According to DFT (r2SCAN), Li2CdSnS4 (space group I-42m) has a density of 3.41 g/cm³ and an E_compound − E_competing phases of -20 meV per atom.
At the r2SCAN+U level, VTcF6 (space group P312) shows a density of 3.71 g/cm³.